rocksalt ZrC (space group Fm-3m), point defect Zr_i⁰, in the zirconium-rich limit, using a cell of 54 atoms; DFT-r2SCAN; formation energy 9.5 eV
9R Li, point defect V_Li⁰ (site 2 of 2), supercell size: 48 atoms, reference: pure elements; DFT-PBEsol; formation energy 0.6 eV
Zn6S3SeTe2 (space group Pmm2), point defect Li_i⁰, supercell size: 24 atoms, reference: pure elements; MACE-MPA-0+D3(BJ) (machine-learned potential); formation energy -0.4 eV
NiSi2 (space group Fm-3m), point defect V_Ni⁰, in the silicon-rich limit, using a cell of 24 atoms; DFT (LDA); formation energy 1.1 eV